low-density non-crystalline InGaZnO4 (mass density 5.53 g/cm³), Zn atom (bonded to 4 O at 1.89 to 2.06 Å), defect-free, melt-quenched sample 4 / HSE06 on r2SCAN geometries (remark: such values missed their lab check; a learned potential made the glass) / quadrupole coupling C_Q of ⁶⁷Zn -22.3 MHz